HSE06-D3(BJ)//r²SCAN+rVV10 gives the reaction O-Hf(C5H5)(NMe2)2* + H2S → O-Hf(C5H5)(NMe2)(SH)* + HNMe2 (co-reactant's ligand exchange; following O-H* + HfCp(NMe2)3 → O-Hf(C5H5)(NMe2)2* + HNMe2; the grafted Hf is bonded to one O of the surface) on α-cristobalite SiO2(101) surface with a single-silanol density of 4.9 nm⁻² (1.63 nm² cell) (remark: r2SCAN+rVV10 missed its lab check on barriers; a lower path may exist) an activation energy from the adsorbed state of 0.70 eV, a relative energy of the transition state (zero = separated reactants) of 0.20 eV and a reverse reaction barrier relative to the adsorbed product state of 0.89 eV.

optB88-vdW//rev-vdW-DF2 gives the reaction Al(CH3)2Cl2* → Al(CH3)Cl2* + CH3* on Al-terminated θ-CuAl2(001) (remark: the same calculation in rev-vdW-DF2 missed its lab check) a forward activation barrier from the adsorbed reactant of 0.64 eV.

DFT (r2SCAN) gives polar orthorhombic (Pca21) ZrO2 with Si on 6.25% of the cation sites ((111) film at 0% biaxial strain, one quasi-random Zr30Si2O64 cell, uniform polarization reversal with oxygen crossing the cation planes, through Pbcm) (remark: the same calculation in r2SCAN+rVV10 missed its lab check; real films switch at far lower fields) an intrinsic coercive field from the maximum slope of the switching path, forward of 19.9 MV/cm and a backward-switching intrinsic Ec, from the steepest gradient of the energy–polarization path of 20.2 MV/cm.

scalar-relativistic r²SCAN gives a single gas-phase pair of neutral Co and Nb atoms (lowest electronic state found) a HOMO energy at 0.6 Å of -3.19 eV, a HOMO energy at 0.7 Å of -3.90 eV, a HOMO energy at 0.8 Å of -3.93 eV, a HOMO energy at 0.9 Å of -4.07 eV, a HOMO energy at 1 Å of -4.16 eV and a HOMO energy at 1.1 Å of -3.38 eV.